DFT results

Formula; Symmetry; System; Method; Remark; Result
a bilayer of H-WSTe (S-W-Te from the bottom) on MoSe2 midway between AbA BaB and AbA CbC stacking; -; sites lettered from the bottom, anions in capitals, strained to a common lattice; rev-vdW-DF2; not checked against measurements; change in electrostatic potential from the bottom vacuum to the top vacuum 1364.1 mV
α-quartz SiO2; -; substitutional B impurity at the Si site adjacent to a substitutional Ge impurity at the Si site, charge 0, spin 1/2, about C1 symmetry, nucleus: Ge with 4 O at 1.72 to 1.77 Å, part of the defect, 1.77 Å from the atom with the most spin; r2SCAN on HSE06 geometries; the isotropic part lacks core polarization; "isotropic ⁷³Ge hyperfine constant 24.5 MHz; anisotropic ⁷³Ge hyperfine coupling constant b (A∥ = a + 2b) 0.48 MHz"
cubic InP; F-43m, no. 216; substitutional La impurity at the In site, zero net charge; r2SCAN meta-GGA; -; La self-force constant (same in all directions) 8.5 eV/Å²
amorphous In2O3 (a-In2O3); -; "In atom (bonded to 5 O; 3.45 Å from the defect) at interstitial H (charge -1; as H on metal; nearest metals In at 1.8 Å, In at 1.9 Å, In at 2.8 Å, In at 2.9 Å and In at 3.5 Å)"; LAK on r2SCAN geometries; "such values missed their lab check, which had only other elements; a learned potential made the glass; usually not the lowest form at this charge"; C_Q(¹¹⁵In) -132 MHz
In-substituted bare GaN(10-10) (single In, nearest same-type top-layer site not bonded to the reaction site); -; "reaction NH3(g) → NH2* + H* (dissociative adsorption; NH2 goes to the Ga atom and H to the N atom) at two bonded surface atoms (bare Ga and bare N), surface supercell of 1.32 nm²"; r2SCAN+rVV10; the adsorbed state is at another site; "ZPE shift of the forward reaction barrier, from the adsorbed state -0.14 eV; ZPE correction to the adsorption energy of the unreacted adsorbed state 0.11 eV"
amorphous HfO2 with 6.7×10¹⁴ OH/cm²; -; "reaction O-H* + HfCp2Me2 → O-Hf(C5H5)2Me* + CH4 (HfCp2Me2 = bis(cyclopentadienyl)dimethylhafnium) at a full inhibitor layer of acetic acid (bound by AcOH + OH* → C2H3O2* + H2O; 6.7 per nm²), less one molecule per cell,, 1.19 nm² periodic slab, gas held at 10 Pa"; transition-state theory on optB88-vdW//r2SCAN+rVV10; "not checked against measurements; a surface atom is drawn up, over an unknown barrier; an unconfirmed saddle; one patch of a glass that a learned potential made; with estimated vibrations"; "common logarithm of the net per-site reaction rate in s⁻¹ at 150 °C, competition from other reactions ignored -7.8; common logarithm of the net per-site reaction rate in s⁻¹ at 250 °C, competition from other reactions ignored -6.8; common logarithm of the net per-site reaction rate in s⁻¹ at 350 °C, competition from other reactions ignored -6.0"
the reaction Ru(CO)3* → Ru(CO)2* + CO* on Ru/Si-terminated CsCl-type RuSi(110); -; -; rev-vdW-DF2; this method puts whole depositions too far uphill; energy change of the surface reaction, each species adsorbed on its own -0.20 eV
the aqueous cleavage of the Al-O bond of Al(OH)2(H2O)-OSi(OH)3 (a cluster model of a silicate of Al) by HF with H3O⁺; -; 3 further explicit waters, etchant at 1 mol/L, its parts already together, a path on which the metal first binds the new group; ωB97M-V/SMD//B3LYP-D4; "this method missed its lab check; includes the metal's uptake of water; the metal may hold too few waters; forms with a further bridge, which can be much lower, were left out"; free energy of the product complex with respect to the isolated reactants at 25 °C -41.6 kJ/mol